DFT results

Task: estimate the r2SCAN+rVV10 on rev-vdW-DF2 geometries result for an ordered monolayer of the carboxylic acid C12H25NO2 (R-COOH → RCOO* + H*, R = 11-aminoundecyl, H* on a surface anion) on bare α-Al2O3(0001) slab (remark: this kind of calculation missed its lab check).
Answer: optimal packing density among 2.56, 3.41 and 5.11 (lowest energy per molecule) 3.41 molecules/nm²

Task: estimate the optB88-vdW on rev-vdW-DF2 geometries result for an ordered monolayer of the carboxylic acid C7H5F9O2 (R-COOH → RCOO* + ½ H2, R = 1H,1H,2H,2H-perfluorohexyl) on bare Ni(111) surface (remark: this kind of calculation missed its lab check).
Answer: optimal packing density among 2.4, 2.75 and 3.21 (lowest energy per molecule) 2.40 molecules/nm²

Task: estimate the r2SCAN+rVV10 on rev-vdW-DF2 geometries result for an ordered monolayer of the carboxylic acid C8H8O2 (R-COOH → RCOO* + ½ H2, R = benzyl) on bare W(110) surface (remark: this kind of calculation missed its lab check; at one density or more, a carboxylate has bent over, and binds through its carbon too).
Answer: optimal packing density among 3.54, 4.04 and 4.72 (lowest energy per molecule) 3.54 molecules/nm²